Calculated properties

When HfMnGa2 (P4/mmm) is calculated with r2SCAN meta-GGA, the DOS at the Fermi level (SOC included) is 0.36 per eV per atom.
When Ca3In2Si3O12 (Ia-3d) is calculated with r2SCAN meta-GGA, the ΔE(VB1–VB2) is 0.00 eV.
We ran r2SCAN meta-GGA on TiVIn2 (P4/mmm) (remark: metallic, and in good metals electrons carry most of the heat) and found that its bulk-to-shear modulus ratio is 1.80, its longitudinal speed of sound is 4.70 km s⁻¹, its transverse elastic wave velocity v_t is 2.66 km s⁻¹, its mean sound velocity v_m is 2.96 km s⁻¹, its θ_D is 331 K and its minimum lattice thermal conductivity is 0.79 W/m-K.
When Nb6VRu (I4/mmm) is calculated with r2SCAN meta-GGA, the density of states at the Fermi level is 0.77 per eV per atom.
When Sr4BiPt4O11 (P-1) is calculated with r2SCAN meta-GGA, the electron density-of-states effective mass is 1.9 m_e, the effective DOS N_c (T = 300 K) is 6.6e+19 cm^-3, the gap to the next-higher conduction band in the same spin channel is 0.10 eV, the effective mass of holes is 4.2 m_e, the hole DOS mass m_dh is 5.7 m_e and the N_V (300 K) is 3.4e+20 cm^-3.
We ran r2SCAN meta-GGA on MgAg4Al (Amm2) and found that its Bader partial charge averaged over Mg sites is 1.58 e, its Bader partial charge averaged over Ag sites is -0.60 e and its Bader partial charge averaged over Al sites is 0.81 e.
We ran r2SCAN meta-GGA on Pd2InSn (Imma) and found that its Im ε_inter at ħω = 0.5 eV is 79, its Im ε_inter at ħω = 0.75 eV is 52, its Im ε_inter at ħω = 1 eV is 32, its Im ε_inter at ħω = 1.25 eV is 24, its Im ε_inter at ħω = 1.5 eV is 22 and its Im ε_inter at ħω = 2 eV is 24.
When TiCr (P2_1/m) is calculated with r2SCAN meta-GGA, the cell volume per atom is 14.9 Å3/atom.